Simulation summary

At the r2SCAN+rVV10 level, cotunnite (PbCl2) (Pnma) shows a mean Bader charge (Pb) of 1.36 e and a mean Bader charge (Cl) of -0.68 e.
At the DFT-r2SCAN level, AuPt₂Sr₈ (C2/m) shows an elastic constant (C44) of 9.4 GPa, an elastic constant (C55) of 14.8 GPa, an elastic constant (C66) of 15.3 GPa, an elastic constant (C15) of -5.1 GPa, an elastic constant (C25) of 1.5 GPa and an elastic constant (C35) of 1.0 GPa.
At the DFT-r2SCAN level, GaCu₃ (I4/mmm) shows a states at the Fermi level per eV per atom of its element (Cu 3d) of 0.094, a states at the Fermi level per eV per atom of its element (Ga 4s) of 0.088 and a states at the Fermi level per eV per atom of its element (Ga 4p) of 0.44.
At the DFT-r2SCAN level, gadolinium oxycarbonate (Cmcm) shows a volume of 13 Å³ per atom.
According to DFT-r2SCAN, Cd₂OSe (Pnma) has a formation energy of -0.9 eV per atom.
At the r2SCAN+rVV10 level, AgRbH₂Br₄ (I222) shows a quadrupole coupling size (Br) of 183 MHz and a highest NQR line (Br) of 96.9 MHz.
According to DFT-r2SCAN, Sr2PtGeN (P21/m) has a quadrupole coupling size (N) of 1.12 MHz and a highest NQR line (N) of 0.910 MHz.
At the r2SCAN+rVV10 level, the 119Sn Mössbauer spectrum of TlYSn2Br8 (P2/m) shows an isomer shift against CaSnO3 or SnO2 (Sn) of 4.19 mm/s, a quadrupole splitting (Sn) of 0.34 mm/s, a field gradient Vzz (Sn) of -3.99 ×10²¹ V/m² and a field gradient's asymmetry (Sn) of 0.40.
According to DFT-r2SCAN, Cu₃CoSc₄ (P4/mmm) has a magnetisation of 0.049 T and a spin polarisation at Fermi level of 7 %.
At the r2SCAN+rVV10 level, Y4SbAsSe2 (P2/m) shows an absorption of a small sphere in water (400 to 700 nm) of 11 μm²/μm³ and an absorption of a small sphere in water (700 to 1350 nm) of 21 μm²/μm³.
At the DFT-r2SCAN level, recoil-free γ-ray resonance absorption by iridium-193 in Ga₁₂IrCa₄ (Im-3m) shows an isomer shift against Ir metal (Ir) of -0.13 mm/s and a quadrupole splitting (Ir) of 0.00 mm/s.
At the DFT-r2SCAN level, GaIn₂Co₂ (Immm) shows a resistivity times mean free path along worst axis of 20.0 ×10⁻¹⁶ Ω m² and a spin polarisation of current of 65 %.
At the DFT-r2SCAN level, VNbAs₂ (Pnma) shows an electrons per atom (filled shells, Nb 4d) of 4.4, a band centre from the Fermi level (filled shells, Nb 4d) of -2.74 eV, an electrons per atom (filled shells, V 3d) of 3.9, a band centre from the Fermi level (filled shells, V 3d) of -1.76 eV, an electrons per atom (filled shells, As 4s) of 1.5 and a band centre from the Fermi level (filled shells, As 4s) of -11.62 eV.
At the r2SCAN+rVV10 level, Pd₅RhBa₁₂ (C2/m) shows a plasma frequency of 1.98 eV, a rms Fermi velocity of 4.40 ×10⁵ m/s, a resistivity times mean free path of 56.3 ×10⁻¹⁶ Ω m², a lowest plasma frequency of 1.46 eV, a highest plasma frequency of 2.21 eV and a resistivity times mean free path along best axis of 46.7 ×10⁻¹⁶ Ω m².
According to r2SCAN+rVV10, Au3TaSe4 (P-43m) has a formation energy of -0.3 eV per atom.
At the DFT-r2SCAN level, WMn2Pt9 (P4/mmm) shows a nearest neighbours (Mn–Pt) of 2.73 Å, a nearest neighbours (Pt–Pt) of 2.74 Å and a nearest neighbours (W–Pt) of 2.74 Å.